With r²SCAN, we obtain for Ba2LaCu3O7 (Pmmm) a formation energy of -2.0 eV/atom.

Calculations on CoSn2 (cobalt distannide) (I4/mcm, tetragonal) with r²SCAN yield a formation energy of 0.1 eV/atom.

Calculations on As4 Cd1 In2 Sn1 (I-42m, tetragonal) with r2SCAN+rVV10 yield a formation energy of -0.3 eV/atom.

With r²SCAN, we obtain for Ba2 La1 O6 Sb1 (R-3, rhombohedral) a formation energy of -2.9 eV/atom.